DFT results

rock-salt LaTe (Fm-3m) was studied in r2SCAN meta-GGA (remark: without LO-TO splitting), where its top optical phonon equals 152 cm⁻¹.

Within PET-OMat-S (machine-learned potential), LaNiIn2 (Cmmm) ([001]–[100] shear strain: +0.75%) is found to have an energy relative to the unstrained cell of 0.124 meV/atom and a shear stress of 0.205 GPa.

Within DFT (PBE), NiCo3Si8 (Cmmm) (under biaxial strain of -0.8% in the (010) plane) is found to have a lattice constant a of 7.523 Å, a lattice constant b of 10.86 Å, a lattice constant c of 3.766 Å, a density of 4.969 g/cm³, a mean distance to the nearest neighbour of 2.309 Å and a shortest distance from Co to its first shell of neighbours of 2.301 Å.

Within DFT (PBEsol), Zr6TiTe2 (P-62m) (in the Zr6NiTe2 lattice) is found to have a density of states within about 0.2 eV of the Fermi level of 0.736 states/eV per atom.

ordered In0.5Sc0.25Al0.25N (Cm) (ε = +2% along [100], all other strain components zero) was studied in WC (remark: doubtful), where its hole mass (harmonic mean over directions) equals 1.408 m_e.

Ga3As2Bi (I-4m2) was studied in PET-OMAD-S (machine-learned potential), where its volume equals 25 Å³ per atom.

ordered CuAl0.5Ga0.5O2 (P-3m1) was studied in DFT (PBEsol) (remark: doubtful), where its hole mass (harmonic mean over directions) equals 3.927 m_e.

Within r2SCAN+rVV10, SiO2 (P6422) (-2.4% biaxial strain in the (0001) plane, other dimensions held) is found to have a mean electron mass of 0.53 electron masses. Experiment gives SiO2 (amorphous) an electron mass of 0.5 m_e (film, tunnelling effective mass, thermally grown thin oxide, Fowler-Nordheim tunnelling).

Within DFT (PBE), TaNbN2 (Pm) (+1% biaxial strain in the (001) plane) is found to have a calculated band gap of 0.0 eV.

Within PW91, Pt3Zn3AlGe (Amm2) (on the lattice of Pt3Zn3AlSn) is found to have a density of states within about 0.2 eV of the Fermi level of 0.346 states/eV per atom.

Li2ZrWO6 (R3) was studied in vdW-DF-cx, where its volume equals 11 Å³ per atom.

Within DFT (PBEsol), LuOs3B2 (P6/mmm) (+1.6% biaxial (10-10) strain at constant perpendicular cell length) is found to have a density of states within about 0.2 eV of the Fermi level of 0.529 states/eV per atom, an energy relative to the unstrained cell of 12.73 meV/atom and a mean in-plane stress, positive in tension of 9.437 GPa.

PbSiGe2 (R3m) (under biaxial strain of -1% in the (11-20) plane) was studied in DFT (PBE), where its lattice constant c equals 20.91 Å, its density equals 5.880 g/cm³, its mean distance to the nearest neighbour equals 2.502 Å, its shortest distance from Si to its first shell of neighbours equals 2.405 Å, its longest distance from Si to its first shell of neighbours equals 2.543 Å and its strain normal to the (11-20) plane equals 0.690 %.

Bi2Cr2Fe2O9 (P21/c) was studied in r2SCAN meta-GGA, where its largest spin moment on one atom equals 3.960 μB.

Within DFT (PBE), tetragonal Cs2AgF4 (remark: doubtful: a missing or small moment may come from starting with too little spin, or none) is found to have a density of states within about 0.2 eV of the Fermi level of 0.475 states/eV per atom.

Within DFT (PBEsol), ordered AlSb0.25As0.75 (P3m1) is found to have a lowest optical phonon at the zone centre (negative if imaginary) of 44.64 cm⁻¹.